{"compound": "NiH⁺ formation from gas-phase NiHF (e⁻ + NiHF → NiH⁺ + F + 2e⁻)", "method": "CCSD(T)//ωB97X-D3(BJ)", "remark": "not checked against measurements", "thermochemical threshold at 0 K [eV]": 12.97}
{"compound": "gas-phase dissociative electron attachment e⁻ + BH2(SMe) → BH2⁻ + SMe", "method": "PBE0-D3(BJ)//ωB97X-D3(BJ)", "remark": "not checked against measurements; a ground state's spin is unsure", "thermochemical threshold at 0 K [eV]": 4.32}
{"compound": "the gas-phase dissociative electron attachment e⁻ + GeF3Br → GeF2Br⁻ + F", "method": "r²SCAN-D4//ωB97X-D3(BJ)", "remark": "not checked against measurements", "thermochemical threshold at 0 K [eV]": 1.39}
{"compound": "ionizing collision of an electron with a free ScCl3(OH2) molecule producing ScCl2(OH2) + Cl⁺ + 2e", "method": "r²SCAN-D4//ωB97X-D3(BJ)", "remark": "not checked against measurements", "thermochemical threshold at 0 K [eV]": 18.29}
{"compound": "gas-phase dissociative electron attachment e⁻ + benzotriazole → C6H4N3⁻ (SMILES c1ccc2c(c1)[N]N=N2) + H", "method": "CCSD(T)//ωB97X-D3(BJ)", "remark": "not checked against measurements", "thermochemical threshold at 0 K [eV]": 0.87}
{"compound": "gas-phase DEA reaction SOCl + e⁻ → SCl + O⁻", "method": "ωB97M-V//ωB97X-D3(BJ)", "remark": "not checked against measurements", "thermochemical threshold at 0 K [eV]": 3.30}
{"compound": "gas-phase dissociative ionization e⁻ + TiCp(NH2)3 → TiCp(NH2)2 + NH2⁺ + 2 e⁻", "method": "r²SCAN-D4//ωB97X-D3(BJ)", "remark": "not checked against measurements", "thermochemical threshold at 0 K [eV]": 14.32}
{"compound": "ionizing collision of an electron with a free BH(NH2) molecule producing B(NH2) + H⁺ + 2e", "method": "CCSD(T)//ωB97X-D3(BJ)", "remark": "not checked against measurements", "thermochemical threshold at 0 K [eV]": 16.49}